Computed values

[PBEsol] a 4-atom Mn cluster on Mo(110), lowest form found, unreacted with the surface (remark: the same calculation in r2SCAN+rVV10 missed its lab check): energy per atom to break the cluster up completely into isolated adatoms on the surface = 0.36 eV, ΔE for detaching one adatom to infinite separation on the surface = 0.57 eV, average binding energy per atom of the supported cluster, free-atom reference (positive = bound) = 4.06 eV, dissociation energy into adsorbed 2-atom and 2-atom clusters = 0.70 eV
[HSE06+D3(BJ)//r²SCAN+rVV10] supported Rh_4 cluster on bare α-MoO3(010), lowest form found, unreacted with the surface (remark: the same calculation in r2SCAN+rVV10 missed its lab check; an atom lies within the surface): energy per atom to break the cluster up completely into isolated adatoms on the surface = 0.30 eV, average binding energy per atom of the supported cluster, free-atom reference (positive = bound) = 3.21 eV
[r²SCAN+rVV10] 4-atom gold cluster supported on clean CoSi2(111) with Si-Co-Si trilayer termination, lowest form found, unreacted with the surface (remark: this method missed its lab check): energy per atom to break the cluster up completely into isolated adatoms on the surface = -0.34 eV, ΔE for detaching one adatom to infinite separation on the surface = -0.30 eV, formation energy per atom relative to the bulk metal = 0.00 eV, average binding energy per atom of the supported cluster, free-atom reference (positive = bound) = 3.82 eV, dissociation energy into adsorbed 2-atom and 2-atom clusters = 0.00 eV
[rev-vdW-DF2] Bi_6 on hydroxylated m-HfO2(-111) (2.3 terminal and 2.3 bridging OH groups per nm²), lowest form found, unreacted with the surface (remark: the same calculation in r2SCAN+rVV10 missed its lab check): energy per atom to break the cluster up completely into isolated adatoms on the surface = 1.57 eV, ΔE for detaching one adatom to infinite separation on the surface = 1.92 eV, average binding energy per atom of the supported cluster, free-atom reference (positive = bound) = 2.38 eV, dissociation energy into adsorbed 4-atom and 2-atom clusters = 0.74 eV, dissociation energy into adsorbed 3-atom and 3-atom clusters = 1.73 eV
[rev-vdW-DF2] Cu cluster (n = 4) deposited on α-cristobalite SiO2(101) with 4.9 Q³ (single) silanols per nm², lowest form found, unreacted with the surface (remark: the same calculation in r2SCAN+rVV10 missed its lab check; the intact adatom is only metastable; the flat form isn't level): energy per atom to break the cluster up completely into isolated adatoms on the surface = 1.37 eV
[HSE06+D3(BJ)//r²SCAN+rVV10] 4-atom Mg nanocluster on the clean (10-10) face of wurtzite-type ZnO, lowest form found, unreacted with the surface (remark: the same calculation in r2SCAN+rVV10 missed its lab check; rests on an intact structure that is metastable against reacting with the surface; the flat form isn't level): energy per atom to break the cluster up completely into isolated adatoms on the surface = -0.02 eV, average binding energy per atom of the supported cluster, free-atom reference (positive = bound) = 1.76 eV, dissociation energy into adsorbed 2-atom and 2-atom clusters = -0.14 eV
[RPBE] Cu(100)-supported Zn2 cluster, lowest form found, unreacted with the surface (remark: the same calculation in r2SCAN+rVV10 missed its lab check): energy per atom to break the cluster up completely into isolated adatoms on the surface = 0.04 eV, ΔE for detaching one adatom to infinite separation on the surface = 0.08 eV, formation energy per atom relative to the bulk metal = -0.14 eV, average binding energy per atom of the supported cluster, free-atom reference (positive = bound) = 0.88 eV
[r²SCAN+rVV10] clean Ta-terminated θ-TaN(0001) surface with an adsorbed Mn_6 cluster, lowest form found, unreacted with the surface (remark: this method missed its lab check; a larger cell may hold a lower, longer shape; the program warned about an electronic state; the slab's magnetism may be an artefact; a cluster changed between flat and heaped in this method; its magnetic state differs between methods): energy per atom to break the cluster up completely into isolated adatoms on the surface = 0.07 eV, ΔE for detaching one adatom to infinite separation on the surface = 0.46 eV, average binding energy per atom of the supported cluster, free-atom reference (positive = bound) = 3.67 eV, dissociation energy into adsorbed 4-atom and 2-atom clusters = 0.92 eV, dissociation energy into adsorbed 3-atom and 3-atom clusters = 0.17 eV
[PBEsol] Sb 6-atom cluster on dimerized Si(100)-(2×1) carrying a single H on every dimer atom, lowest form found, unreacted with the surface (remark: the same calculation in r2SCAN+rVV10 missed its lab check; rests on an intact structure that is metastable against reacting with the surface; a cluster changed between flat and heaped in this method; the flat form isn't level): energy per atom to break the cluster up completely into isolated adatoms on the surface = 1.81 eV, ΔE for detaching one adatom to infinite separation on the surface = 2.51 eV, average binding energy per atom of the supported cluster, free-atom reference (positive = bound) = 2.67 eV, dissociation energy into adsorbed 4-atom and 2-atom clusters = 1.65 eV, dissociation energy into adsorbed 3-atom and 3-atom clusters = 3.04 eV
[rev-vdW-DF2] supported Bi_3 cluster on bare GaAs(110), lowest form found, unreacted with the surface (remark: the same calculation in r2SCAN+rVV10 missed its lab check): energy per atom to break the cluster up completely into isolated adatoms on the surface = 0.44 eV, ΔE for detaching one adatom to infinite separation on the surface = 0.74 eV, average binding energy per atom of the supported cluster, free-atom reference (positive = bound) = 2.49 eV
[r²SCAN+rVV10] a 5-atom Pd cluster on bare β-Si3N4(0001), lowest form found, unreacted with the surface (remark: this method missed its lab check; the surface is metastable, as it has a lower form): energy per atom to break the cluster up completely into isolated adatoms on the surface = -0.07 eV, ΔE for detaching one adatom to infinite separation on the surface = -0.22 eV, average binding energy per atom of the supported cluster, free-atom reference (positive = bound) = 4.26 eV, dissociation energy into adsorbed 3-atom and 2-atom clusters = -0.68 eV
[rev-vdW-DF2] a 6-atom Bi cluster on bare InP(110), lowest form found, unreacted with the surface (remark: the same calculation in r2SCAN+rVV10 missed its lab check): energy per atom to break the cluster up completely into isolated adatoms on the surface = 0.72 eV, average binding energy per atom of the supported cluster, free-atom reference (positive = bound) = 2.83 eV, dissociation energy into adsorbed 4-atom and 2-atom clusters = 0.95 eV, dissociation energy into adsorbed 3-atom and 3-atom clusters = 1.74 eV
[HSE06+D3(BJ)//r²SCAN+rVV10] Re_2 on α-Al2O3(0001) with 15.3 μ-OH per nm² (hydroxylated surface), lowest form found, unreacted with the surface (remark: the same calculation in r2SCAN+rVV10 missed its lab check): energy per atom to break the cluster up completely into isolated adatoms on the surface = 1.26 eV, ΔE for detaching one adatom to infinite separation on the surface = 2.51 eV, average binding energy per atom of the supported cluster, free-atom reference (positive = bound) = 2.07 eV
[PBEsol] cluster of 5 Al atoms on a single layer of 1T-SnS2, lowest form found, unreacted with the surface (remark: the same calculation in r2SCAN+rVV10 missed its lab check; the intact adatom is only metastable; a larger cell may hold a lower, longer shape; rests on an intact structure that is metastable against reacting with the surface): energy per atom to break the cluster up completely into isolated adatoms on the surface = 0.15 eV, ΔE for detaching one adatom to infinite separation on the surface = -0.77 eV
[rev-vdW-DF2] a 6-atom Sb cluster on monolayer MoTe2, lowest form found, unreacted with the surface (remark: the same calculation in r2SCAN+rVV10 missed its lab check): energy per atom to break the cluster up completely into isolated adatoms on the surface = 1.96 eV, ΔE for detaching one adatom to infinite separation on the surface = 2.41 eV, average binding energy per atom of the supported cluster, free-atom reference (positive = bound) = 2.53 eV, dissociation energy into adsorbed 4-atom and 2-atom clusters = 1.21 eV, dissociation energy into adsorbed 3-atom and 3-atom clusters = 2.33 eV
[PBEsol] supported Ti_4 cluster on bare RuAl(110), lowest form found, unreacted with the surface (remark: the same calculation in r2SCAN+rVV10 missed its lab check): energy per atom to break the cluster up completely into isolated adatoms on the surface = -0.34 eV, ΔE for detaching one adatom to infinite separation on the surface = -0.68 eV, formation energy per atom relative to the bulk metal = -0.41 eV, average binding energy per atom of the supported cluster, free-atom reference (positive = bound) = 6.23 eV, dissociation energy into adsorbed 2-atom and 2-atom clusters = -0.91 eV